First-principles data

* (101)-oriented alpha-cristobalite SiO2 with 4.9 Q3 Si-OH surface sites per nm², band of the O-H stretch of hydrogen-bonded OH bonded to Hf and Si (one mode per cell) at the reacting site after the step O-SiMe3* + HfCl4 → O-HfCl3* + SiMe3Cl (earlier: SiMe3(NMe2) binds at O-H and loses NMe2 as HNMe2), slab model with a cell area of 1.6 nm²: r²SCAN+rVV10 (remark: such values missed their lab check in r2SCAN+rVV10; the product may have lower forms) ν̃_harm 3536 cm^-1, harmonic vibrational frequency upon H-to-D isotopic substitution 2576 cm^-1